Computed values

Task: estimate the HSE06 result for nitrogen vacancy near the interface of (0001)-oriented GaN with Al2SiO5 (d = 6.1 Å from interface 2 into GaN, (000-1) N-face of GaN abutting Al2SiO5, NN: 4 Ga) (remark: one site in one model; one charge is only metastable; this method missed its lab check; includes rebonding).
Answer: mass-weighted displacement ΔQ between the charge states (+1/-1) 10.8 amu^½ Å

Task: estimate the DD-RSH-CAM result for a Sr_Al center in ordered AlSb0.75As0.25 [#215] (ordered phase of the alloy) (remark: this method missed its lab check on levels).
Answer: zero phonon line (electron capture at charge 0) 0.99 eV, relaxation energy (electron capture at charge 0) 0.20 eV, mean phonon energy (electron capture at charge 0) 20 meV, classical barrier to nonradiative capture (electron capture at charge 0) 0.80 eV, emission peak if radiative (electron capture at charge 0) 0.79 eV and emission width at 300 K (electron capture at charge 0) 0.24 eV

Task: estimate the r2SCAN+rVV10//rev-vdW-DF2 result for CH3C(CH3)NCCH2 on η2-CuAl(001), Al/Cu termination, axes chosen so that b < c < a (remark: the same calculation in rev-vdW-DF2 missed its lab check).
Answer: formation energy (against CH4(g), NH3(g) and H2(g)) 5.11 eV

Q: What does r2SCAN with HSE06 band edges give for Fe on Zn's site in MgZnO2 [Pmc21] (an ordered alloy) (remark: less sure for a partly filled d or f shell; the host's gap may be too narrow; this method missed its lab check)?
A: The transition level above valence band (+1/0) is 3.25 eV and the transition level below conduction band (+1/0) is 0.62 eV.

Q: What does RPBE on rescaled r2SCAN geometries give for a Br_i center in titanium monosilicide [#62] (alternative low-energy site, Br kicks out a host Si atom and occupies its site, coordinated by 5 Ti and 2 Si, 0.59 Å from the nearest ideal Si position, with host Si displaced off-lattice) (remark: not checked against measurements; the lowest interstitial has a host atom off its site, which may take a high barrier to reach; the small cell strains the interstitial, raising its energy)?
A: The relative energy (above r2SCAN's most stable site, which has Br next to 5 Ti and 2 Si, host Si displaced off the lattice sites; without zero-point energy) is 0.02 eV.

Task: estimate the ωB97M-V//r2SCAN+rVV10 result for the reaction O-InEt2* + O3 → O-InEt(OOOEt)* (oxidant's insertion; following O-H* + InEt3 → O-InEt2* + C2H6; the grafted In is bonded to one O and one OH of the surface) on α-cristobalite SiO2(101) with single silanols (one OH per surface Si) at 4.9 per nm² (1.63 nm² surface cell) (remark: not checked against measurements; an electron probably moves on adsorption; the surface has already gained unpaired spins).
Answer: adsorption energy before reaction (negative if bound) -0.97 eV

Q: What does PBEsol give for an ordered alloy with Te substituting for 1 of 16 Ru atoms in ruthenium [#194] (neutral Ru15Te supercell, space group P-6m2, uniaxial tension along [0001], all other stress components relaxed)?
A: The true tensile stress (at 1% tensile strain) is 4.87 GPa, the true tensile stress (at 2.5% tensile strain) is 11.6 GPa, the true tensile stress (at 5% tensile strain) is 21.5 GPa, the true tensile stress (at 7.5% tensile strain) is 29.3 GPa, the true tensile stress (at 10% tensile strain) is 34.3 GPa and the true tensile stress (at 11.2% tensile strain) is 35.5 GPa.

Task: estimate the RPBE on r2SCAN geometries result for Y on Os's site in OsAl [Pm-3m] (remark: not checked against measurements).
Answer: solution energy (against bulk Y and bulk Os) 1.35 eV

Task: estimate the r2SCAN ΔSCF on r2SCAN+rVV10 geometries result for a C atom (in C4H10O3P; bonded to 3 H and C) of reacted BuPO3H2 (split into C4H10O3P (on Hf) and H (on O)) on amorphous HfO2 with 6.7 OH per nm² (coverage 0.42 per nm²) (remark: not checked against measurements; one small patch, and a learned potential made the glass; other products may be lower).
Answer: core-level C 1s binding-energy shift (relative to C bonded to 3 H and C in gaseous BuPO3H2) -1.07 eV, initial-state part of the C 1s shift (relative to C bonded to 3 H and C in gaseous BuPO3H2) -0.11 eV and final-state (screening) part of the C 1s shift (relative to C bonded to 3 H and C in gaseous BuPO3H2) -0.96 eV

Task: estimate the r2SCAN result for an O atom (neighbours Ga at 1.83 Å (which has 4 O), Zn at 1.94 Å (4 O), In at 2.35 Å (6 O), In at 2.50 Å (6 O); 2.53 Å from the defect) at an O vacancy (charge +2; the missing O was bonded to 2 In and 1 Ga; nearest metals Ga at 2.3 Å, In at 2.5 Å, In at 2.6 Å, Zn at 2.9 Å and In at 3.1 Å) in non-crystalline In–Ga–Zn oxide with [In]:[Ga]:[Zn] = 3:2:1 (remark: such values missed their lab check; a learned potential made the glass).
Answer: quadrupole coupling C_Q of ¹⁷O -3.52 MHz and field-gradient asymmetry η 0.38

Q: What does r2SCAN+rVV10 give for SiH2(NHtBu)2 adsorbed on bare TiN(111), ending in Ti (coverage 0.68 per nm², reacted: split into SiC8H21N2 (on Ti) and H (on Ti), 1 Si-H bond opened) (remark: this method missed its lab check; the slab's magnetism is unchecked; the slab's magnetism is probably much exaggerated; other products may be lower)?
A: The reactive adsorption energy from the gas (negative if exothermic) is -4.39 eV.

Task: estimate the TASK on r2SCAN geometries result for Ge-doped BAs (F-43m, 5.7×10²⁰ cm⁻³, 1.56% of As sites substituted) (periodically repeated neutral dopants, lattice constants fixed at the undoped r2SCAN values, no SOC) (remark: not checked against measurements).
Answer: Fermi level below the valence band edge (undoped host with as many holes in rigid bands) 0.285 eV and density of states at the Fermi level (undoped host with as many holes in rigid bands) 3.1e+21 per eV per cm³

Q: What does rev-vdW-DF2//r2SCAN+rVV10 give for the etch step (*Si)GeCl3 → *SiCl + GeCl2(g) (GeCl2 leaving; once the site has reacted with 2 HCl) on Si0.5Ge0.5(100)-(2×1), with one Cl on each dimer atom (at the Ge that starts bonded to Cl at 2.15, Cl at 2.15, Cl at 2.15 and Si at 2.43 Å, whose 2.15 Å bond breaks, whose 2.43 Å bond breaks, 1.22 nm² cell) (remark: not checked against measurements; includes the strain of a crowded layer; may include the relief of strain in an etched pit; one random arrangement of the alloy)?
A: The reaction energy (to the adsorbed products, before desorption) is -0.33 eV.

Q: What does r2SCAN-D4/SMD//B3LYP-D4 give for the reaction of H3PO4 with SiF3–OSiH3 (model compound for SiO2) that cleaves the Si–O linkage in aqueous solution (1 additional explicit water molecule(s), etchant 1 mol/L, associative pathway) (remark: this method missed its lab check)?
A: The Gibbs energy of the fourth intermediate relative to the separated reactants (adduct, 25 °C) is 43.7 kJ/mol, the Gibbs energy of the fifth transition state relative to the separated reactants (Si-O breaks, 25 °C) is 55.6 kJ/mol and the Gibbs energy of the product complex relative to the separated reactants (25 °C) is 33.2 kJ/mol.

Q: What does HSE06 on r2SCAN+rVV10 geometries give for single layer PbGeSe2 of SnS type (upper: Ge and Se, lower: Pb and Se) (undisplaced configuration, polar-phase lattice constants) (remark: not checked against measurements)?
A: The energy relative to the polar form is 211.54 meV per 4-atom cell.

Task: estimate the r2SCAN result for aluminum substituted on an Si site at the coincidence interface of tetragonal MoSi2(110) with Si-terminated 3C-polytype SiC(111) (1 solute per 0.71 nm², 4:9 surface unit cell match, twist angle 0.1°, SiC strain -2% and -2.3%) (remark: this method missed its lab check; an idealized interface, with no sites tried inside the SiC; includes a transfer of charge that parted faces wouldn't have).
Answer: Rice-Wang change in the work of separation per solute atom (negative if embrittling) (solute on the SiC fracture surface) 0.01 eV and change in the work of separation per area (solute on the SiC fracture surface) 0.00 J/m²

Task: estimate the LAK on r2SCAN geometries result for an O atom (bonded to 4 In; 3.51 Å from the defect) at interstitial H (charge -1; as a hydroxyl; nearest metals In at 2.5 Å, In at 2.6 Å, In at 2.7 Å, In at 2.7 Å and In at 3.0 Å) in non-crystalline In–Ga–Zn oxide with [In]:[Ga]:[Zn] = 10:1:1 (remark: such values missed their lab check; a learned potential made the glass; it may ionize in a larger cell; metals trap two of the electrons, and in HSE06 such forms are almost never as stable as charge +1; includes a lasting rearrangement of the glass).
Answer: quadrupole coupling C_Q of ¹⁷O -2.84 MHz

Q: What does LAK on r2SCAN geometries give for an H atom (of a hydroxyl; nearest O at 0.972 and 2.21 Å; its O has In at 2.15 Å (which has 6 O), In at 2.36 Å (6 O), In at 2.47 Å (6 O)) at interstitial H (charge -1; as a hydroxyl; nearest metals In at 2.7 Å, In at 2.9 Å, Ga at 3.1 Å, Ga at 3.2 Å and In at 3.2 Å) in non-crystalline In–Ga–Zn oxide with [In]:[Ga]:[Zn] = 1:2:1 (remark: such values missed their lab check, which had only other elements; a learned potential made the glass; metals trap two of the electrons, and in HSE06 such forms are almost never as stable as charge +1; includes a lasting rearrangement of the glass)?
A: The quadrupole coupling C_Q of ²H is 0.279 MHz and the field-gradient asymmetry η is 0.00.

Q: What does r2SCAN+rVV10//rev-vdW-DF2 give for RhF6 adsorbed on Si-terminated MnP-type RhSi(011) (axes b < a < c) precovered with 3.8 N(CH3)2 per nm² (surface cell area 1.58 nm²) (remark: the same calculation in rev-vdW-DF2 missed its lab check on clean surfaces; the layer rearranges into a higher form than its reference, and a lower one may exist)?
A: The adsorption energy (negative if bound) is -7.48 eV.

Q: What does HSE06 ΔSCF give for an O atom (bonded to 3 Al at 1.77 to 2.01 Å; 4.1 Å from the defect's centre; 4.1 Å into the amorphous Al2O3 from the other interface) at an O vacancy (charge +2; 5.2 Å into the amorphous Al2O3 from the interface) in a stack of all-amorphous Al2O3-on-InGa3Zn2O8 stack (remark: atoms' shifts narrowly missed their lab check; one small model of the interface)?
A: The core-level O 1s binding-energy shift (relative to the mean line inside the amorphous Al2O3 without the defect) is 0.51 eV.

Q: What does transition-state theory on HSE06//r2SCAN+rVV10 with r2SCAN+rVV10's prefactor give for a single Ga adatom on bare AlN(10-10) (remark: the same calculation in r2SCAN+rVV10 missed its lab check on barriers)?
A: The rate per path of hopping in the easiest direction (25 °C) is 1.6e+08 s⁻¹, the rate per path of hopping in the easiest direction (100 °C) is 1.1e+09 s⁻¹, the rate per path of hopping in the easiest direction (250 °C) is 9.4e+09 s⁻¹ and the rate per path of hopping in the easiest direction (400 °C) is 3.1e+10 s⁻¹.

Q: What does ωB97M-V/C-PCM//B3LYP-D4 give for the attack of aqueous F⁻, accompanied by NH4⁺, on SiCN (modeled by the Si(CH2SiH3)(OH)2-NHSiH3 cluster) with rupture of the Si–N bond (associative mechanism, 3 additional explicit waters, preformed etchant complex at 1 mol/L) (remark: this method missed its lab check)?
A: The Gibbs energy of the reactant complex relative to the separated reactants (25 °C) is 19.9 kJ/mol, the Gibbs energy of the first transition state relative to the separated reactants (Si-F forms, 25 °C) is 46.6 kJ/mol, the Gibbs energy of the first intermediate relative to the separated reactants (adduct, 25 °C) is 35.4 kJ/mol, the Gibbs energy of the second transition state relative to the separated reactants (H transfer, 25 °C) is 55.6 kJ/mol, the Gibbs energy of the second intermediate relative to the separated reactants (adduct, 25 °C) is 25.2 kJ/mol and the Gibbs energy of the third intermediate relative to the separated reactants (adduct, 25 °C) is 43.5 kJ/mol.

Task: estimate the PBEsol ΔSCF on r2SCAN+rVV10 geometries result for a C atom (in C11H22HfN3; bonded to 2 C and Hf, and to Si of the surface) of reacted HfCp(NMe2)3 (split into C11H22HfN3 (on N and Si) and H (on N)) on bare (0001) β-Si3N4 (areal coverage of 0.67 per square nanometer) (remark: its lab check passed, but had no case like this; the surface is metastable, as it has a lower form; other products may be lower).
Answer: core-level C 1s binding energy (from the vacuum level of the adsorbate-free surface, calibrated to one measured line) 289.83 eV

Task: estimate the r2SCAN result for an In atom (with a share of the trapped electrons; neighbours O at 2.07, 2.10, 2.11 and 2.54 Å; nearest metal Ga at 2.67 Å; 1.87 Å from the defect) at an O vacancy holding one H (charge -1; as H on metal; the missing O was bonded to 3 In and 1 Ga; nearest metals Ga at 1.7 Å, In at 1.9 Å, In at 2.4 Å, In at 2.5 Å and In at 3.6 Å) in indium gallium oxide (amorphous, 3 In per 1 Ga) (remark: such values missed their lab check, which had only other elements; a learned potential made the glass; it may ionize in a larger cell; metals trap two of the electrons, and in HSE06 such forms are almost never as stable as charge +1).
Answer: quadrupole coupling C_Q of ¹¹⁵In 285 MHz and field-gradient asymmetry η 0.52

Q: What does RPBE ΔSCF on r2SCAN+rVV10 geometries give for an F atom (bonded to Nb; F-Nb 1.84 Å) of intact adsorbed NbF5 on uncovered (111) face of copper (areal coverage of 1.14 per square nanometer) (remark: its lab check passed, but had no case like this; a charge-transfer final state, so the main line may lie higher)?
A: The core-level F 1s binding energy (from the Fermi level, calibrated to one measured line) is 685.38 eV.

Task: estimate the rev-vdW-DF2//r2SCAN+rVV10 result for the etch step (*Si)(*SiH)2SiI + I2(g) → (*Si)(*SiH)SiI2 + *SiHI (I2 breaking the Si-Si chain bond) on H-Si(110) surface with each top Si atom singly terminated (1.25 nm² surface cell) (remark: not checked against measurements).
Answer: adsorption energy before reaction (negative if bound) -0.50 eV, reaction energy (from the separated reactants to the product) 1.34 eV and reaction energy (from the separated reactants to the product, at the best site found) 0.71 eV

Task: estimate the LAK on r2SCAN geometries result for a Ga atom (bonded to 6 O at 1.93 to 2.08 Å) in amorphous Ga2O3 (defect-free, quenched sample 8) (remark: such values missed their lab check; a learned potential made the glass).
Answer: quadrupole coupling C_Q of ⁷¹Ga -7.7 MHz

Task: estimate the RPBE//rev-vdW-DF2 result for Si3H8(ads) → SiH3SiH2(ads) + SiH3(ads) on Si-terminated TiSi2(111) (C54 phase) precovered with 5.9×10¹⁴ I atoms/cm² (surface cell area 1.36 nm²) (remark: the layer rearranges into a higher form than its reference, and a lower one may exist; the surface itself rearranges; the layer has a lower arrangement that the search missed).
Answer: reverse activation barrier from the separately adsorbed products 1.39 eV

Q: What does LC-ωPBE-D3(BJ)/SMD//B3LYP-D4 give for the aqueous In(OH)F(H2O)-NHIn(OH)2(H2O) + OH⁻ reaction (In–N cleavage, InN cluster model) (3 additional explicit water molecules, 1 M etchant, hydrolysis) (remark: this method missed its lab check; includes the metal's uptake of water; the metal may hold too few waters; forms with a further bridge, which can be much lower, were left out)?
A: The Gibbs energy of the reactant complex relative to the separated reactants (25 °C) is -43.6 kJ/mol and the Gibbs energy of the product complex relative to the separated reactants (25 °C) is -60.6 kJ/mol.

Q: What does DD-RSH-CAM give for a Cu_i center in rhombohedral lanthanum aluminate?
A: The distance from the Cu atom to its nearest neighbour, O (charge +3) is 1.78 Å, the distance from the Cu atom to its nearest neighbour, O (charge +2) is 1.88 Å, the distance from the Cu atom to its nearest neighbour, O (charge +1) is 1.94 Å and the distance from the Cu atom to its nearest neighbour, O (charge 0) is 2.01 Å.

Task: estimate the HSE06 on r2SCAN geometries result for an O atom (neighbours Ga at 1.88 Å (which has 4 O), In at 2.13 Å (5 O), In at 2.17 Å (6 O); 2.78 Å from the defect) at an O vacancy (charge +2; the missing O was bonded to 2 In, 1 Ga and 1 Zn; nearest metals In at 2.0 Å, Zn at 2.0 Å, In at 2.4 Å, Ga at 2.6 Å and Ga at 3.6 Å) in amorphous In-Ga-Zn oxide (In:Ga:Zn = 2:3:1) (remark: such values missed their lab check; a learned potential made the glass).
Answer: quadrupole coupling C_Q of ¹⁷O 4.71 MHz and field-gradient asymmetry η 0.08

Task: estimate the PBEsol result for cobalt atom replacing aluminum at the Σ3 [1-10](112) symmetric tilt grain boundary in RhAl of CsCl type (areal solute density 1/0.87 nm⁻²) (remark: not checked against measurements).
Answer: segregation energy from a substitutional site in bulk RhAl (negative if bound) (most stable site) -0.21 eV